{"formula": "orthorhombic KLaC2O6", "sg": "Pmn2_1, #31", "case": "(100) slab, 10.2 Å thick", "xc": "GGA-PBE", "remark": "doubtful: it includes the strain energy of another functional's geometry", "surface energy [J m⁻²]": 0.7}
{"formula": "HfZr3", "sg": "P-6m2", "case": "(11-20) surface, 4.8 Å film", "xc": "GGA-PBE", "remark": "doubtful: it includes the strain energy of another functional's geometry", "surface energy [J m⁻²]": 1.7}
{"formula": "H-LaBO3", "sg": "P2_1/m, #11", "case": "(010) slab, 10.3 Å thick", "xc": "PW91", "remark": "doubtful: it includes the strain energy of another functional's geometry", "surface energy [J m⁻²]": 1.0}
{"formula": "Ga3PAs2", "sg": "Imm2", "case": "(100) surface, 7.9 Å film", "xc": "GGA-PBEsol", "surface energy [J m⁻²]": 0.7}
{"formula": "MgTa2O6", "sg": "P42/mnm", "case": "(001) surface, 13.8 Å film", "xc": "GGA-PBE", "remark": "doubtful: it includes the strain energy of another functional's geometry", "surface energy [J m⁻²]": 2.0}
{"formula": "CsCl-type ScAl", "case": "(110) slab, 11.8 Å thick", "xc": "SevenNet-l3i5 (machine-learned potential)", "surface energy [J m⁻²]": 1.1}
{"formula": "monoclinic W4Mo intermetallic", "sg": "C2/m, #12", "case": "(110) slab, 8.5 Å thick", "xc": "optB88-vdW", "remark": "doubtful: it includes the strain energy of another functional's geometry", "surface energy [J m⁻²]": 3.7}
{"formula": "trigonal SnSeTe", "sg": "P3m1, #156", "case": "(11-20) slab, 6.2 Å thick", "xc": "r²SCAN", "remark": "doubtful: it includes the strain energy of another functional's geometry", "surface energy [J m⁻²]": 0.3}